{"formula": "TaWSe3Te", "sg": "P3m1", "xc": "rVV10", "lowest zone-center optical phonon frequency (negative if imaginary) [1/cm]": 18.45}
{"formula": "BaZnGa2Al", "sg": "I-4m2", "case": "[001] axis strained uniaxially by -1%", "xc": "PET-MAD-S 1.6 (machine-learned potential)", "lowest zone-center optical phonon frequency (negative if imaginary) [1/cm]": 62.48}
{"formula": "CdZn3Se3Te", "sg": "Cm", "xc": "r²SCAN", "lowest zone-center optical phonon frequency (negative if imaginary) [1/cm]": 32.18}
{"formula": "HfTaGaC", "sg": "P-3m1", "xc": "PET-OMAD-S (machine-learned potential)", "lowest zone-center optical phonon frequency (negative if imaginary) [1/cm]": 56.73}
{"formula": "CrFe4Pd", "sg": "F-43m", "xc": "PET-OMat-S (machine-learned potential)", "lowest zone-center optical phonon frequency (negative if imaginary) [1/cm]": 112.8}
{"formula": "Ag2Ga2S3Se", "sg": "C2", "xc": "GAM", "lowest zone-center optical phonon frequency (negative if imaginary) [1/cm]": 39.81}
{"formula": "Ti2VPd3Ge3", "sg": "Amm2", "xc": "GGA-PBEsol", "remark": "not the ground state; doubtful", "lowest zone-center optical phonon frequency (negative if imaginary) [1/cm]": 95.71, "EPC constant λ": 0.299, "electronic MFP λe (T = 300 K) [nm]": 2.406}
{"formula": "HfSn2S5Se", "sg": "P3m1", "xc": "rVV10", "lowest zone-center optical phonon frequency (negative if imaginary) [1/cm]": 18.63}
{"formula": "K2NiF4-type Rb2ZnF4", "sg": "I4/mmm", "xc": "GGA-PBEsol", "lowest zone-center optical phonon frequency (negative if imaginary) [1/cm]": 75.13}
{"formula": "ScZn2SbO6", "sg": "R3", "case": "[0001] axis strained uniaxially by +3.6%", "xc": "GGA-PBEsol", "lowest zone-center optical phonon frequency (negative if imaginary) [1/cm]": 86.69, "⟨ε∞⟩": 4.732, "isotropically averaged refractive index n(λ → ∞)": 2.175, "linear birefringence (e-ray index minus o-ray index)": 0.003}
{"formula": "CrB-type ScSi", "case": "[010] axis strained uniaxially by -2%", "xc": "GAM", "lowest zone-center optical phonon frequency (negative if imaginary) [1/cm]": 229.3}
{"formula": "IrRuGe", "sg": "P-62m", "xc": "GGA-PBEsol", "lowest zone-center optical phonon frequency (negative if imaginary) [1/cm]": -80.26}
{"formula": "SrLu2Se4", "sg": "Fd-3m", "xc": "GGA-PBEsol", "lowest zone-center optical phonon frequency (negative if imaginary) [1/cm]": 38.91, "⟨ε∞⟩": 5.874, "isotropically averaged refractive index n(λ → ∞)": 2.424, "linear birefringence (e-ray index minus o-ray index)": 0.000}
{"formula": "rutile SnO2", "sg": "P42/mnm", "case": "+1.2% uniaxial strain along [100]", "xc": "GGA-PBEsol", "lowest zone-center optical phonon frequency (negative if imaginary) [1/cm]": 107.0, "κl,avg (300 K) [W/(m K)]": 36.36, "κph(300 K) perpendicular to the c axis [W/(m K)]": 30.25, "c-axis κ_lat at 300 K [W/(m K)]": 48.58, "isotopically pure lattice thermal conductivity κ_pure at 300 K, averaged over x, y and z [W/(m K)]": 38.26, "experiment": "unstrained SnO2 (P42/mnm): thermal conductivity 30.3 W/(m K) (ceramic, 311 K, 98% SnO2, bulk density 6.62 g/cm3); unstrained SnO2 (rutile, P42/mnm): thermal conductivity 55 W/(m K) (in the basal plane); unstrained SnO2 (tetragonal, P42/mnm): thermal conductivity 51.4 W/(m K) (single crystal, along c, 298 K, laser flash)"}
{"formula": "LaSb2O4Br", "sg": "P4/mmm", "xc": "r2SCAN+D3(BJ)", "lowest zone-center optical phonon frequency (negative if imaginary) [1/cm]": 41.18, "⟨ε∞⟩": 6.242, "isotropically averaged refractive index n(λ → ∞)": 2.498}
{"formula": "Ba4As2HBr", "sg": "R-3m", "case": "+3% (0001) biaxial strain, out-of-plane dimension fixed", "xc": "r²SCAN", "lowest zone-center optical phonon frequency (negative if imaginary) [1/cm]": 27.89, "⟨ε∞⟩": 5.587, "isotropically averaged refractive index n(λ → ∞)": 2.364}